## W₄S₅Se₃ (#8), Cm-ordered, unlike-pair fraction 25%
GFN1-xTB (tight binding) results
total energy with respect to the Cm configuration with 35% unlike-atom pairs: 10.69 meV per atom